Simulation summary

formula	symmetry	method	result
LaPdInGa2	I-4m2	SevenNet-l3i5 (machine-learned potential)	softest optical mode frequency at q = 0 (negative if unstable) 47.07 cm⁻¹
Cd3Hg2S4Te	R3m	Stillinger-Weber (force field)	bulk modulus B 59 GPa